crystal  space group  theory  formation enthalpy [eV atom⁻¹]  measured
PdRh2Ga3  P4/mmm  PET-OMat-S (machine-learned potential)  -0.62  -
zinc metasilicate  Amm2  r2SCAN  -2.41  ZnSiO3 (phase not stated): formation enthalpy = -1232 kJ/mol (298 K)
BeCdGeO2S2  C2  MACE-MPA-0+D3(BJ) (machine-learned potential)  -1.31  -
InPtRhTi  I-4m2  PBEsol  -0.72  -
Pb4Se3Te  R3m  BEEF-vdW  -0.40  -
GeSi3TiW  P4mm  r2SCAN  -0.24  -
Mg2Ni4AsP3  Amm2  r2SCAN  -0.52  -
F3GaV  Pm-3m  PBEsol  -1.99  -